Simulation summary

Formula	Case	Method	Remark	log10 of the relative uptake rate on Cu(111) versus SiO₂ at 150 °C	log10 of the relative uptake rate on Cu(111) versus SiO₂ at 250 °C
bare copper(111) versus amorphous SiO₂, OH coverage 4.1 nm⁻²	initial uptake of Hf(NO3)4 after the inhibitor (dimethylamino)trimethylsilane (100 Pa; a layer with a one-molecule gap in each cell wherever it stays), precursor gas at 10 Pa	transition-state theory on rev-vdW-DF2//r²SCAN+rVV10 (no better than guessing on published processes)	this method missed its lab check on sticking probabilities; first steps on ideal surfaces, not a film's selectivity; one patch of a glass that a learned potential made; the slab has a lower form; this approach missed its lab check on selectivity; uptake on Cu(111) may be too high; uptake on SiO2 may be too high	4.7	4.1